Computed values

Formula, Symmetry, Case, Functional, Length of lattice vector a [angstrom], b-axis length [angstrom], c-axis lattice parameter [angstrom], D_calc [g/cm³], ⟨dNN⟩ [angstrom], Minimum distance from O to its nearest neighbors [angstrom]
Ru2SrBaO6, Imm2, uniaxial strain ∥ [010]: +3%, PBEsol, 5.528, 8.111, 5.562, 6.965, 2.102, 1.967